{"compound": "wurtzite Al₀.₇₅Sc₀.₂₅N with 16.7% Ga on the cation sublattice", "system": "uniform switching path through layered-hexagonal, (0001) film, ε_biax = +3%, one quasirandom Al₂₈Sc₁₂Ga₈N₄₈ cell", "method": "PBEsol", "remark": "not checked against measurements", "barrier height for polarization switching [meV per formula unit]": 121.1, "ΔE(reversed − initial), same dopant site occupancy [meV per formula unit]": 3.8}
{"compound": "(Zn, Nb)-codoped w-GaN with Zn on 8.33% and Nb on 4.17% of cation sites", "system": "zero pressure, single Ga₄₂Zn₄Nb₂N₄₈ SQS realization, uniform (no nucleation or domain walls) switching through the layered hexagonal structure", "method": "LDA", "remark": "not checked against measurements", "barrier height for polarization switching [meV per formula unit]": 407.2, "ΔE(reversed − initial), same dopant site occupancy [meV per formula unit]": 2.5, "switched charge density along c divided by two (P_s) [μC/cm2]": 134.6}